DFT results

## amorphous In-Ga-Zn oxide (In:Ga:Zn = 2:3:1), In atom (bonded to 5 O; to 4 O without the defect; 2.84 Å from the defect) at interstitial H (charge +1; as a hydroxyl; nearest metals Ga at 2.5 Å, In at 2.6 Å, In at 2.8 Å, In at 2.8 Å and In at 3.1 Å)
DFT-r2SCAN results
remark: not checked against measurements; a learned potential made the glass; without the cell's charged background, about 0.2 eV higher per unit of positive charge; with the core hole its sign may differ
initial-state In 1s binding-energy shift (relative to its element's mean in the defect-free film): -0.11 eV
initial-state In 1s binding-energy shift (relative to the same atom without the defect): -0.20 eV

## amorphous indium gallium zinc oxide with an atomic ratio of In:Ga:Zn = 10:1:1, In atom (bonded to 5 O; 3.89 Å from the defect) at an O vacancy (charge +2; the missing O was bonded to 4 In; nearest metals In at 2.2 Å, In at 2.4 Å, In at 2.7 Å, In at 2.8 Å and In at 3.5 Å)
DFT-r2SCAN results
remark: not checked against measurements; a learned potential made the glass; without the cell's charged background, about 0.2 eV higher per unit of positive charge; with the core hole its sign may differ
initial-state In 1s binding-energy shift (relative to its element's mean in the defect-free film): 0.00 eV
initial-state In 1s binding-energy shift (relative to the same atom without the defect): 0.07 eV

## non-crystalline In-Zn oxide of metal composition In:Zn = 5:1, In atom (bonded to 5 O; to 6 O without the defect; 3.61 Å from the defect) at interstitial H (charge -1; as a hydroxyl; nearest metals In at 2.6 Å, In at 2.7 Å, In at 2.7 Å, In at 3.0 Å and In at 3.1 Å)
DFT-r2SCAN results
remark: not checked against measurements; a learned potential made the glass; it may ionize in a larger cell; metals trap two of the electrons, and in HSE06 such forms are almost never as stable as charge +1; includes a lasting rearrangement of the glass; without the cell's charged background, about 0.2 eV higher per unit of positive charge; with the core hole its sign may differ
initial-state In 1s binding-energy shift (relative to its element's mean in the defect-free film): 0.11 eV
initial-state In 1s binding-energy shift (relative to the same atom without the defect): 0.07 eV

## amorphous In-Ga-Zn oxide (In:Ga:Zn = 4:1:1), In atom (bonded to 6 O; 3.43 Å from the defect) at interstitial H (charge -1; as H on metal; nearest metals In at 1.8 Å, In at 3.1 Å, In at 3.4 Å, In at 3.5 Å and In at 3.5 Å)
DFT-r2SCAN results
remark: not checked against measurements; a learned potential made the glass; usually not the lowest form at this charge; without the cell's charged background, about 0.2 eV higher per unit of positive charge; with the core hole its sign may differ
initial-state In 1s binding-energy shift (relative to its element's mean in the defect-free film): -0.11 eV
initial-state In 1s binding-energy shift (relative to the same atom without the defect): 0.02 eV

## amorphous In-Ga-Zn oxide (In:Ga:Zn = 2:1:2), In atom (bonded to 5 O; 3.86 Å from the defect) at interstitial H (charge -1; as a hydroxyl; nearest metals Ga at 2.3 Å, Ga at 2.5 Å, Ga at 2.6 Å, Zn at 2.6 Å and In at 2.6 Å)
DFT-r2SCAN results
remark: not checked against measurements; a learned potential made the glass; metals trap two of the electrons, and in HSE06 such forms are almost never as stable as charge +1; includes a lasting rearrangement of the glass; without the cell's charged background, about 0.2 eV higher per unit of positive charge; with the core hole its sign may differ
initial-state In 1s binding-energy shift (relative to its element's mean in the defect-free film): 0.23 eV
initial-state In 1s binding-energy shift (relative to the same atom without the defect): -0.01 eV

## amorphous indium gallium zinc oxide with an atomic ratio of In:Ga:Zn = 4:2:3, In atom (bonded to 6 O; 3.46 Å from the defect) at an O vacancy holding one H (charge -1; as H on metal; the missing O was bonded to 1 In, 1 Ga and 2 Zn; nearest metals Zn at 1.6 Å, Ga at 1.7 Å, Zn at 2.0 Å, In at 2.6 Å and Zn at 3.2 Å)
DFT-r2SCAN results
remark: not checked against measurements; a learned potential made the glass; it may ionize in a larger cell; metals trap two of the electrons, and in HSE06 such forms are almost never as stable as charge +1; without the cell's charged background, about 0.2 eV higher per unit of positive charge; with the core hole its sign may differ
initial-state In 1s binding-energy shift (relative to its element's mean in the defect-free film): 0.05 eV
initial-state In 1s binding-energy shift (relative to the same atom without the defect): 0.12 eV

## amorphous In-Ga-Zn oxide (In:Ga:Zn = 3:2:1), In atom (bonded to 5 O; 3.67 Å from the defect) at an O vacancy holding one H (charge -1; as H on metal; the missing O was bonded to 4 In; nearest metals In at 1.9 Å, In at 2.1 Å, In at 2.4 Å, In at 2.9 Å and Ga at 3.5 Å)
DFT-r2SCAN results
remark: not checked against measurements; a learned potential made the glass; it may ionize in a larger cell; metals trap two of the electrons, and in HSE06 such forms are almost never as stable as charge +1; without the cell's charged background, about 0.2 eV higher per unit of positive charge; with the core hole its sign may differ
initial-state In 1s binding-energy shift (relative to its element's mean in the defect-free film): -0.12 eV
initial-state In 1s binding-energy shift (relative to the same atom without the defect): 0.12 eV

## non-crystalline In-Ga oxide of metal composition In:Ga = 3:1, In atom (bonded to 5 O and 1 H; to 6 O without the defect; 2.17 Å from the defect) at an O vacancy holding one H (charge +1; as H on metal; the missing O was bonded to 3 In and 1 Ga; nearest metals Ga at 1.8 Å, In at 2.2 Å, In at 2.3 Å, In at 2.8 Å and Ga at 3.4 Å)
DFT-r2SCAN results
remark: not checked against measurements; a learned potential made the glass; without the cell's charged background, about 0.2 eV higher per unit of positive charge; with the core hole its sign may differ
initial-state In 1s binding-energy shift (relative to its element's mean in the defect-free film): 0.39 eV
initial-state In 1s binding-energy shift (relative to the same atom without the defect): 0.35 eV

## non-crystalline In-Ga oxide of metal composition In:Ga = 2:1, In atom (bonded to 6 O; to 7 O without the defect; 2.51 Å from the defect) at an O vacancy (charge +2; the missing O was bonded to 4 In; nearest metals In at 1.8 Å, In at 2.3 Å, In at 2.5 Å, In at 2.8 Å and Ga at 3.5 Å)
DFT-r2SCAN results
remark: not checked against measurements; a learned potential made the glass; includes a lasting rearrangement of the glass; without the cell's charged background, about 0.2 eV higher per unit of positive charge; with the core hole its sign may differ
initial-state In 1s binding-energy shift (relative to its element's mean in the defect-free film): -0.18 eV
initial-state In 1s binding-energy shift (relative to the same atom without the defect): -0.22 eV

## non-crystalline In-Zn oxide of metal composition In:Zn = 2:1, In atom (bonded to 5 O; 3.74 Å from the defect) at an O vacancy (charge 0; the missing O was bonded to 3 In and 1 Zn; nearest metals In at 1.6 Å, Zn at 1.8 Å, In at 2.0 Å, In at 2.9 Å and In at 3.7 Å)
DFT-r2SCAN results
remark: not checked against measurements; a learned potential made the glass; includes a lasting rearrangement of the glass; with the core hole its sign may differ
initial-state In 1s binding-energy shift (relative to its element's mean in the defect-free film): 0.50 eV
initial-state In 1s binding-energy shift (relative to the same atom without the defect): 0.59 eV

## amorphous indium gallium zinc oxide with an atomic ratio of In:Ga:Zn = 3:1:1, In atom (bonded to 6 O; 3.45 Å from the defect) at an O vacancy (charge +2; the missing O was bonded to 1 In and 2 Ga; nearest metals Ga at 2.1 Å, Ga at 2.2 Å, In at 2.8 Å, In at 3.4 Å and In at 3.5 Å)
DFT-r2SCAN results
remark: not checked against measurements; a learned potential made the glass; without the cell's charged background, about 0.2 eV higher per unit of positive charge; with the core hole its sign may differ
initial-state In 1s binding-energy shift (relative to its element's mean in the defect-free film): -0.21 eV
initial-state In 1s binding-energy shift (relative to the same atom without the defect): 0.25 eV

## amorphous-phase In2O3, In atom (bonded to 6 O; 3.71 Å from the defect) at an O vacancy (charge +2; the missing O was bonded to 4 In; nearest metals In at 2.2 Å, In at 2.6 Å, In at 2.7 Å, In at 2.8 Å and In at 3.6 Å)
DFT-r2SCAN results
remark: not checked against measurements; a learned potential made the glass; includes a lasting rearrangement of the glass; without the cell's charged background, about 0.2 eV higher per unit of positive charge; with the core hole its sign may differ
initial-state In 1s binding-energy shift (relative to its element's mean in the defect-free film): 0.05 eV
initial-state In 1s binding-energy shift (relative to the same atom without the defect): 0.20 eV

## non-crystalline In-Zn oxide of metal composition In:Zn = 1:2, In atom (bonded to 5 O; 2.73 Å from the defect) at interstitial H (charge +1; as a hydroxyl; nearest metals Zn at 2.3 Å, In at 2.7 Å, Zn at 2.8 Å, In at 2.9 Å and Zn at 3.0 Å)
DFT-r2SCAN results
remark: not checked against measurements; a learned potential made the glass; includes a lasting rearrangement of the glass; without the cell's charged background, about 0.2 eV higher per unit of positive charge; with the core hole its sign may differ
initial-state In 1s binding-energy shift (relative to its element's mean in the defect-free film): -0.01 eV
initial-state In 1s binding-energy shift (relative to the same atom without the defect): 0.31 eV

## non-crystalline In-Ga oxide of metal composition In:Ga = 1:2, In atom (neighbours O at 2.08, 2.10, 2.14, 2.17 and 2.34 Å; nearest metal Ga at 2.98 Å; 2.14 Å from the defect) at an O vacancy (charge +2; the missing O was bonded to 2 In and 1 Ga; nearest metals Ga at 2.0 Å, In at 2.1 Å, In at 2.5 Å, In at 3.0 Å and In at 3.2 Å)
DFT-r2SCAN results
remark: not checked against measurements; a learned potential made the glass; without the cell's charged background, about 0.2 eV higher per unit of positive charge; with the core hole its sign may differ
initial-state In 1s binding-energy shift (relative to its element's mean in the defect-free film): 0.69 eV
initial-state In 1s binding-energy shift (relative to the same atom without the defect): 0.69 eV

## amorphous indium gallium zinc oxide with an atomic ratio of In:Ga:Zn = 2:1:1, In atom (bonded to 6 O; 2.03 Å from the defect) at an O vacancy (charge +2; the missing O was bonded to 2 In and 1 Ga; nearest metals In at 2.0 Å, In at 2.3 Å, Ga at 2.5 Å, In at 3.1 Å and In at 3.4 Å)
DFT-r2SCAN results
remark: not checked against measurements; a learned potential made the glass; includes a lasting rearrangement of the glass; without the cell's charged background, about 0.2 eV higher per unit of positive charge; with the core hole its sign may differ
initial-state In 1s binding-energy shift (relative to its element's mean in the defect-free film): 0.28 eV
initial-state In 1s binding-energy shift (relative to the same atom without the defect): 0.40 eV

## amorphous indium gallium zinc oxide with an atomic ratio of In:Ga:Zn = 1:4:1, In atom (with a share of the trapped electrons; neighbours O at 2.05, 2.14, 2.34 and 2.41 Å; nearest metal Ga at 2.78 Å; 1.84 Å from the defect) at an O vacancy (charge 0; the missing O was bonded to 3 In and 1 Ga; nearest metals Ga at 1.6 Å, In at 1.8 Å, In at 2.6 Å, In at 2.7 Å and Ga at 3.2 Å)
DFT-r2SCAN results
remark: not checked against measurements; a learned potential made the glass; with the core hole its sign may differ
initial-state In 1s binding-energy shift (relative to its element's mean in the defect-free film): 0.59 eV
initial-state In 1s binding-energy shift (relative to the same atom without the defect): 0.17 eV

## amorphous indium gallium zinc oxide with an atomic ratio of In:Ga:Zn = 1:2:1, In atom (with a share of the trapped electrons; neighbours O at 2.13, 2.19, 2.23, 2.30 and 2.47 Å; nearest metal Zn at 2.66 Å; 2.08 Å from the defect) at an O vacancy (charge 0; the missing O was bonded to 2 In, 1 Ga and 1 Zn; nearest metals Zn at 1.7 Å, In at 2.1 Å, In at 2.1 Å, Ga at 2.5 Å and In at 3.3 Å)
DFT-r2SCAN results
remark: not checked against measurements; a learned potential made the glass; with the core hole its sign may differ
initial-state In 1s binding-energy shift (relative to its element's mean in the defect-free film): -0.13 eV
initial-state In 1s binding-energy shift (relative to the same atom without the defect): 0.15 eV

## non-crystalline In-Zn oxide of metal composition In:Zn = 1:1, In atom (bonded to 4 O; 3.49 Å from the defect) at interstitial H (charge -1; as H on metal; nearest metals Zn at 1.7 Å, Zn at 1.7 Å, Zn at 2.1 Å, In at 3.4 Å and Zn at 3.5 Å)
DFT-r2SCAN results
remark: not checked against measurements; a learned potential made the glass; usually not the lowest form at this charge; includes a lasting rearrangement of the glass; without the cell's charged background, about 0.2 eV higher per unit of positive charge; with the core hole its sign may differ
initial-state In 1s binding-energy shift (relative to its element's mean in the defect-free film): 0.49 eV
initial-state In 1s binding-energy shift (relative to the same atom without the defect): 0.07 eV

## amorphous indium gallium zinc oxide with an atomic ratio of In:Ga:Zn = 5:1:3, In atom (with a share of the trapped electrons; neighbours O at 2.15, 2.26, 2.27, 2.31 and 2.49 Å; nearest metal Zn at 2.87 Å; 2.91 Å from the defect) at interstitial H (charge -1; as a hydroxyl; nearest metals Zn at 2.3 Å, Zn at 2.4 Å, In at 2.5 Å, Zn at 2.7 Å and Ga at 2.8 Å)
DFT-r2SCAN results
remark: not checked against measurements; a learned potential made the glass; the structure isn't a minimum in HSE06; it may ionize in a larger cell; metals trap two of the electrons, and in HSE06 such forms are almost never as stable as charge +1; includes a lasting rearrangement of the glass; without the cell's charged background, about 0.2 eV higher per unit of positive charge; with the core hole its sign may differ
initial-state In 1s binding-energy shift (relative to its element's mean in the defect-free film): 0.24 eV
initial-state In 1s binding-energy shift (relative to the same atom without the defect): 0.16 eV

## amorphous-phase InGaZnO4, In atom (with a share of the trapped electrons; neighbours O at 2.10, 2.21, 2.34 and 2.41 Å; nearest metal In at 2.98 Å; 2.09 Å from the defect) at an O vacancy with one H 4.1 Å away (charge -1; as H on metal; the missing O was bonded to 2 Ga and 1 Zn; the metals nearest to the vacant site are In at 2.0 Å, In at 2.1 Å, In at 2.4 Å, Ga at 2.8 Å and Ga at 3.5 Å)
DFT-r2SCAN results
remark: not checked against measurements; a learned potential made the glass; it may ionize in a larger cell; metals trap two of the electrons, and in HSE06 such forms are almost never as stable as charge +1; without the cell's charged background, about 0.2 eV higher per unit of positive charge; with the core hole its sign may differ
initial-state In 1s binding-energy shift (relative to its element's mean in the defect-free film): -0.09 eV
initial-state In 1s binding-energy shift (relative to the same atom without the defect): -0.17 eV

## amorphous indium gallium zinc oxide with an atomic ratio of In:Ga:Zn = 1:3:6, In atom (bonded to 5 O; 3.19 Å from the defect) at interstitial H (charge -1; as a hydroxyl; nearest metals Zn at 2.6 Å, Zn at 2.7 Å, Zn at 2.9 Å, Ga at 3.0 Å and In at 3.2 Å)
DFT-r2SCAN results
remark: not checked against measurements; a learned potential made the glass; it may ionize in a larger cell; metals trap two of the electrons, and in HSE06 such forms are almost never as stable as charge +1; without the cell's charged background, about 0.2 eV higher per unit of positive charge; with the core hole its sign may differ
initial-state In 1s binding-energy shift (relative to its element's mean in the defect-free film): -0.17 eV
initial-state In 1s binding-energy shift (relative to the same atom without the defect): 0.06 eV

## amorphous indium gallium zinc oxide with an atomic ratio of In:Ga:Zn = 2:1:3, In atom (bonded to 5 O; to 6 O without the defect; 2.47 Å from the defect) at an O vacancy holding one H (charge -1; as H on metal; the missing O was bonded to 2 In and 2 Zn; nearest metals Zn at 1.5 Å, In at 1.7 Å, Zn at 2.1 Å, In at 2.5 Å and In at 3.5 Å)
DFT-r2SCAN results
remark: not checked against measurements; a learned potential made the glass; it may ionize in a larger cell; metals trap two of the electrons, and in HSE06 such forms are almost never as stable as charge +1; without the cell's charged background, about 0.2 eV higher per unit of positive charge; with the core hole its sign may differ
initial-state In 1s binding-energy shift (relative to its element's mean in the defect-free film): 0.15 eV
initial-state In 1s binding-energy shift (relative to the same atom without the defect): 0.26 eV

## amorphous indium gallium zinc oxide with an atomic ratio of In:Ga:Zn = 1:1:4, In atom (bonded to 6 O; 3.56 Å from the defect) at an O vacancy with one H 3.6 Å away (charge -1; as H on metal; the missing O was bonded to 2 In and 2 Zn; the metals nearest to the vacant site are In at 1.8 Å, In at 2.1 Å, Zn at 2.3 Å, Zn at 2.4 Å and In at 3.5 Å)
DFT-r2SCAN results
remark: not checked against measurements; a learned potential made the glass; it may ionize in a larger cell; metals trap two of the electrons, and in HSE06 such forms are almost never as stable as charge +1; without the cell's charged background, about 0.2 eV higher per unit of positive charge; with the core hole its sign may differ
initial-state In 1s binding-energy shift (relative to its element's mean in the defect-free film): -0.28 eV
initial-state In 1s binding-energy shift (relative to the same atom without the defect): -0.34 eV

## amorphous In-Ga oxide (In:Ga = 1:5), In atom (bonded to 5 O; 3.52 Å from the defect) at interstitial H (charge -1; as H on metal; nearest metals Ga at 1.5 Å, Ga at 2.7 Å, Ga at 2.9 Å, In at 3.2 Å and Ga at 3.3 Å)
DFT-r2SCAN results
remark: not checked against measurements; a learned potential made the glass; usually not the lowest form at this charge; includes a lasting rearrangement of the glass; without the cell's charged background, about 0.2 eV higher per unit of positive charge; with the core hole its sign may differ
initial-state In 1s binding-energy shift (relative to its element's mean in the defect-free film): -0.27 eV
initial-state In 1s binding-energy shift (relative to the same atom without the defect): -0.05 eV